First-principles data

wurtzite beryllium telluride (P63mc), carriers: holes by PBEsol, with HSE06's band energies → acoustic-phonon contribution to the hole resistivity, to the nearest 5% 20 %, hole density-of-states effective mass (HSE06 bands) 0.38 m_0